{"formula": "Cd₂Zn₂SeTe₃", "sg": "Pmm2", "xc": "DFT-r2SCAN", "density [g/cm³]": 5.623, "mean distance to the nearest neighbour [Å]": 2.620, "lattice constant a [Å]": 4.402, "lattice constant b [Å]": 8.759, "lattice constant c [Å]": 6.260, "mean distance from the Zn site to its 4 nearest neighbours [Å]": 2.623}
{"formula": "BaSr₃Mg₂Sb₂As₂", "sg": "Cm", "xc": "DFT-r2SCAN", "density [g/cm³]": 4.278, "mean distance to the nearest neighbour [Å]": 2.931, "lattice constant a [Å]": 17.10, "lattice constant b [Å]": 4.589, "lattice constant c [Å]": 8.333, "β of the conventional cell [°]": 90.74}
{"formula": "WTa₅C₆", "sg": "C222", "xc": "DFT-r2SCAN", "density [g/cm³]": 11.70, "mean distance to the nearest neighbour [Å]": 2.056, "lattice constant a [Å]": 4.784, "lattice constant b [Å]": 14.38, "lattice constant c [Å]": 4.790, "mean distance from the Ta site to its 4 nearest neighbours [Å]": 2.083}
{"formula": "ScCoPdIn", "sg": "F4̄3m", "xc": "DFT-r2SCAN", "density [g/cm³]": 8.162, "mean distance to the nearest neighbour [Å]": 2.780, "lattice constant a [Å]": 6.420, "mean distance from the Co site to its 12 nearest neighbours [Å]": 2.923}
{"formula": "Ir₂Co₅NiGe₄", "sg": "Fmm2", "xc": "DFT-PBEsol", "density [g/cm³]": 11.36, "mean distance to the nearest neighbour [Å]": 2.347, "lattice constant a [Å]": 7.009, "lattice constant b [Å]": 7.126, "lattice constant c [Å]": 12.04, "mean distance from the Ir site to its 9 nearest neighbours [Å]": 2.620}
{"formula": "AgBC4N4", "sg": "P-43m", "case": "-2% uniaxial strain along [001]", "measured": "unstrained AgBC4N4 (cubic, P-43m): density 1.964 g/cm³ (X-ray density)", "xc": "DFT-r2SCAN", "density [g/cm³]": 1.955, "mean distance to the nearest neighbour [Å]": 1.303, "shortest distance from C to its first shell of neighbours [Å]": 1.150, "longest distance from C to its first shell of neighbours [Å]": 1.150, "mean transverse strain [%]": 0.954}
{"formula": "Rb₂CaCd₂O₄", "sg": "C2/m", "xc": "DFT-r2SCAN", "density [g/cm³]": 4.902, "mean distance to the nearest neighbour [Å]": 2.289, "lattice constant a [Å]": 13.09, "lattice constant b [Å]": 3.682, "lattice constant c [Å]": 9.130, "β of the conventional cell [°]": 129.7}
{"formula": "Ti₂IrCo₅", "sg": "Amm2", "xc": "DFT-r2SCAN", "density [g/cm³]": 10.27, "mean distance to the nearest neighbour [Å]": 2.479, "lattice constant a [Å]": 4.109, "lattice constant b [Å]": 5.151, "lattice constant c [Å]": 8.904, "mean distance from the Ti site to its 12 nearest neighbours [Å]": 2.570}
{"formula": "Mg2LiInS4", "sg": "I-42m", "xc": "DFT-r2SCAN", "density [g/cm³]": 2.720, "mean distance to the nearest neighbour [Å]": 2.452, "lattice constant a [Å]": 5.692, "lattice constant c [Å]": 11.25, "mean distance from the Li site to its 4 nearest neighbours [Å]": 2.448}
{"formula": "PtMn", "sg": "Pm3̄m", "xc": "DFT-r2SCAN", "remark": "not the ground state", "density [g/cm³]": 13.77, "mean distance to the nearest neighbour [Å]": 2.696, "lattice constant a [Å]": 3.113, "mean distance from the Mn site to its 8 nearest neighbours [Å]": 2.696}
{"formula": "CuGaBr₄", "sg": "I4̄", "xc": "DFT-r2SCAN", "density [g/cm³]": 4.211, "mean distance to the nearest neighbour [Å]": 2.371, "lattice constant c [Å]": 10.63, "mean distance from the Ga site to its 4 nearest neighbours [Å]": 2.357}
{"formula": "TaMoIr₂", "sg": "I4̄m2", "xc": "DFT-r2SCAN", "density [g/cm³]": 17.88, "mean distance to the nearest neighbour [Å]": 2.762, "lattice constant a [Å]": 3.906, "lattice constant c [Å]": 8.049, "mean distance from the Mo site to its 12 nearest neighbours [Å]": 2.790}